Calculated properties

According to DFT (r2SCAN), a neutral Li interstitial in Ga5InAs6 in P3m1 (36-atom cell) has a largest displacement of a host atom of 0.081 Å.
At the DFT-PBEsol level, a neutral Cd interstitial in CdHgSTe in R3m (28-atom cell) shows a largest displacement of a host atom of 1.625 Å.
According to DFT-PBE, the neutral N interstitial (Nᵢ) in ordered Sr₀.₂₅Ca₀.₇₅Pb₃ in Im3̄m, cubic (32-atom cell) has a largest displacement of a host atom of 0.061 Å.
According to DFT-PBE, a neutral Si interstitial (Siᵢ) in HfPdSi in Pnma, orthorhombic (24-atom cell) has a largest displacement of a host atom of 0.434 Å.
According to DFT-PBE, a neutral Ge interstitial in hexagonal FeGe in P6/mmm (36-atom cell) has a largest displacement of a host atom of 1.186 Å.
At the DFT (r2SCAN) level, the neutral F interstitial (Fᵢ) in Sc₄Y₃N₇ in C2/m, monoclinic (42-atom cell) shows a largest displacement of a host atom of 0.341 Å.
According to DFT-PBEsol, a neutral N interstitial (Nᵢ) in rocksalt zirconium nitride (32-atom cell) has a largest displacement of a host atom of 0.299 Å.
At the DFT-PBE level, a neutral Ga-site vacancy (V_Ga) (next to 1 N) in Ga₂NP in P3m1, trigonal (36-atom cell) shows a largest displacement of a host atom of 0.493 Å.
According to DFT-PBE, the neutral H interstitial (Hᵢ) in Na₃HfF₈ in Cmcm, orthorhombic (24-atom cell) has a largest displacement of a host atom of 0.526 Å.
According to DFT-PBEsol, a neutral Li interstitial in KNbO3 in Pm (30-atom cell) (remark: doubtful: a reported test of magnetic order or of stability may not show what is said of it) has a largest displacement of a host atom of 0.335 Å.
At the DFT (r2SCAN) level, the neutral O interstitial (Oᵢ) in Re₇B₃ in P6₃mc, hexagonal (40-atom cell) shows a largest displacement of a host atom of 0.315 Å.
At the DFT-PBE level, a neutral Se interstitial (Seᵢ) in ordered Cd₀.₄Zn₀.₆S₀.₈Se₀.₂ in R3m, rhombohedral (40-atom cell) shows a largest displacement of a host atom of 1.255 Å.